Computed values

Task: estimate the r²SCAN result for the (110) surface of Ni2Be [I4/mmm].
Answer: work function 5.03 eV

Task: estimate the r2SCANh result for Bi8MnIr7O32 [P1, triclinic].
Answer: volume 12.4 Å³/atom